Simulation summary

1. platinum palladium nickel silicide (Pt3Pd2Ni3Si4) (Pm, no. 6), under uniaxial strain of +1.5% in the [001] direction, other dimensions fixed: DFT (PBE) mean distance to the nearest neighbour 2.359 Å, shortest distance from Si to its first shell of neighbours 2.226 Å, longest distance from Si to its first shell of neighbours 2.812 Å
2. Al2SbAs (P-4m2, no. 115), at the lattice parameters of Ga2SbAs: DFT (PBEsol) mean distance to the nearest neighbour 2.520 Å, mean distance from the Al site to its 4 nearest neighbours 2.553 Å
3. palladium platinum germanide (PdPt3Ge4) (Pm, no. 6), at the lattice parameters of Ni3PdGe4: DFT (PBEsol) mean distance to the nearest neighbour 2.414 Å, mean distance from the Pt site to its 10 nearest neighbours 2.600 Å
4. hafnium zirconium titanium selenide (HfZrTiSe6), isolated sheet, under an in-plane biaxial strain of +0.75%: DFT (PBEsol) mean distance to the nearest neighbour 2.591 Å, height between the outermost atoms 3.101 Å, shortest distance from Se to its first shell of neighbours 2.572 Å, longest distance from Se to its first shell of neighbours 2.668 Å
5. magnesium cadmium zinc oxide (Mg2Cd2Zn3O7) (R3m, no. 160), (0001) plane strained biaxially by +2.4%, remaining dimensions unchanged: DFT (PBE) mean distance to the nearest neighbour 2.040 Å, shortest distance from Zn to its first shell of neighbours 1.991 Å, longest distance from Zn to its first shell of neighbours 2.081 Å
6. NbPBr (P-6m2, no. 187), (0001) plane strained biaxially by +1.5%, remaining dimensions unchanged: PBE+D3(BJ) mean distance to the nearest neighbour 2.587 Å, shortest distance from P to its first shell of neighbours 2.509 Å, longest distance from P to its first shell of neighbours 2.509 Å
7. platinum sodium antimonide (Pt4Na7Sb) (R3m, no. 160), at the lattice parameters of Pt4Bi7Sb: DFT (PBEsol) mean distance to the nearest neighbour 2.688 Å, mean distance from the Na site to its 4 nearest neighbours 2.935 Å
8. cobalt titanium fluoride (CoTiF6) (Fm-3m, no. 225), at the lattice parameters of CoZrF6: r2SCAN meta-GGA mean distance to the nearest neighbour 1.935 Å, mean distance from the Ti site to its 6 nearest neighbours 1.910 Å
9. zirconium titanium silicide (ZrTiSi2) (Pmn2_1, no. 31), (001) plane strained biaxially by -4.5%, remaining dimensions unchanged: DFT (PBE) mean distance to the nearest neighbour 2.461 Å, shortest distance from Si to its first shell of neighbours 2.362 Å, longest distance from Si to its first shell of neighbours 2.875 Å
10. L12 PtNi3 (Pm-3m, no. 221): DFT (PBE) mean distance to the nearest neighbour 2.585 Å, lattice constant a 3.655 Å, mean distance from the Ni site to its 12 nearest neighbours 2.585 Å [measured: a = 3.65 Å (L1_2)]
11. hafnium tantalum selenide (HfTaSe4) (C2/m, no. 12), (001) plane strained biaxially by -3%, remaining dimensions unchanged: PBE+D3(BJ) mean distance to the nearest neighbour 2.597 Å, shortest distance from Hf to its first shell of neighbours 2.625 Å, longest distance from Hf to its first shell of neighbours 2.639 Å
12. Sc6InN7 (Immm), -4.5% uniaxial strain along [010], other dimensions held: DFT (PBE) mean distance to the nearest neighbour 2.171 Å, shortest distance from In to its first shell of neighbours 2.171 Å, longest distance from In to its first shell of neighbours 2.354 Å
13. RbAuSe (Cmcm), +2.4% biaxial strain in the (100) plane, other dimensions held: DFT (PBEsol) mean distance to the nearest neighbour 2.756 Å, shortest distance from Se to its first shell of neighbours 2.426 Å, longest distance from Se to its first shell of neighbours 2.426 Å
14. HfPtS4 (P2/m), -3.6% biaxial strain in the (100) plane, other dimensions held: PBE+D3(BJ) mean distance to the nearest neighbour 2.425 Å, shortest distance from S to its first shell of neighbours 2.395 Å, longest distance from S to its first shell of neighbours 2.507 Å
15. zinc titanium oxide (ZnTiO3) (R3c, no. 161), at the lattice parameters of ZnZrO3: DFT (PBEsol) mean distance to the nearest neighbour 1.916 Å, mean distance from the Ti site to its 6 nearest neighbours 2.077 Å
16. Ga-Al compound GaAl (Cm, no. 8), applied [001]–[010] shear of +6.75%: DFT (PBEsol) mean distance to the nearest neighbour 2.766 Å, shortest distance from Ga to its first shell of neighbours 2.756 Å, longest distance from Ga to its first shell of neighbours 3.010 Å
17. tin silicide (SnSi3) (P2_1/m, no. 11), at the lattice parameters of GeSi3: r2SCAN meta-GGA mean distance to the nearest neighbour 2.332 Å, mean distance from the Sn site to its 4 nearest neighbours 2.537 Å
18. Cs-Rb compound CsRb (P4/mmm, no. 123), (001) plane strained biaxially by -3.6%, remaining dimensions unchanged: DFT (PBE) mean distance to the nearest neighbour 4.999 Å, shortest distance from Cs to its first shell of neighbours 4.999 Å
19. Ni-Ga compound Ni3Ga4 (C2/m, no. 12), applied [010]–[100] shear of +3%: DFT (PBEsol) mean distance to the nearest neighbour 2.391 Å, shortest distance from Ga to its first shell of neighbours 2.381 Å, longest distance from Ga to its first shell of neighbours 2.527 Å
20. lithium tantalum niobium oxide (Li2TaNbO6) (R3, no. 146), (0001) plane strained biaxially by +1.5%, remaining dimensions unchanged: DFT (PBE) mean distance to the nearest neighbour 1.976 Å, shortest distance from Li to its first shell of neighbours 2.185 Å, longest distance from Li to its first shell of neighbours 2.363 Å
21. In5P4As (R3m, no. 160), applied [0001]–[1-100] shear of +6.75%: r2SCAN meta-GGA mean distance to the nearest neighbour 2.562 Å, shortest distance from As to its first shell of neighbours 2.596 Å, longest distance from As to its first shell of neighbours 2.640 Å
22. W4S3Se2Te3 (Pm, no. 6), (001) plane strained biaxially by +3%, remaining dimensions unchanged: r²SCAN+rVV10 mean distance to the nearest neighbour 2.556 Å, shortest distance from Se to its first shell of neighbours 2.517 Å, longest distance from Se to its first shell of neighbours 2.577 Å
23. Sn5S3Te2 (I4/mmm, no. 139), at the lattice parameters of Pb5S3Te2: DFT-LDA mean distance to the nearest neighbour 2.898 Å, mean distance from the Sn site to its 6 nearest neighbours 3.046 Å
24. GeSi6C (Pm, no. 6), (010) plane strained biaxially by +3%, remaining dimensions unchanged: DFT (PBEsol) mean distance to the nearest neighbour 2.188 Å, shortest distance from C to its first shell of neighbours 2.030 Å, longest distance from C to its first shell of neighbours 2.150 Å
25. WVO4 (Cmmm), +2% biaxial strain in the (001) plane, other dimensions held: DFT-LDA mean distance to the nearest neighbour 1.948 Å, shortest distance from V to its first shell of neighbours 1.945 Å, longest distance from V to its first shell of neighbours 1.948 Å
26. InGa3O6 (Cm), +3.6% biaxial strain in the (100) plane, other dimensions held: DFT (PBE) mean distance to the nearest neighbour 1.958 Å, shortest distance from O to its first shell of neighbours 1.890 Å, longest distance from O to its first shell of neighbours 2.315 Å
27. 4H-SiC (P63mc), -3.6% biaxial strain in the (0001) plane, other dimensions held: DFT (PBEsol) mean distance to the nearest neighbour 1.834 Å, shortest distance from Si to its first shell of neighbours 1.833 Å, longest distance from Si to its first shell of neighbours 1.870 Å
28. Hf2GeSiO8 (I-4m2, no. 119), at the lattice parameters of Hf2SnSiO8: DFT (PBEsol) mean distance to the nearest neighbour 1.800 Å, mean distance from the Ge site to its 4 nearest neighbours 1.785 Å
29. C15 NaAu2: DFT (PBE) (remark: doubtful) mean distance to the nearest neighbour 2.967 Å, lattice constant a 7.936 Å, mean distance from the Au site to its 6 nearest neighbours 2.806 Å [measured: a = 7.814 Å (MgCu2 type)]
30. SnGeO4 (I-4, no. 82), at the lattice parameters of SnSiO4: DFT (PBE) mean distance to the nearest neighbour 1.802 Å, mean distance from the Ge site to its 4 nearest neighbours 1.769 Å
31. Ag-In-Bi compound AgInBi2 (Immm, no. 71), (001) plane strained biaxially by +2%, remaining dimensions unchanged: DFT (PBE) mean distance to the nearest neighbour 3.054 Å, shortest distance from Bi to its first shell of neighbours 3.116 Å, longest distance from Bi to its first shell of neighbours 3.611 Å
32. InScO3 (C2/m), on the lattice of InGaO3: r2SCAN meta-GGA mean distance to the nearest neighbour 2.003 Å, mean distance from the Sc site to its 6 nearest neighbours 2.099 Å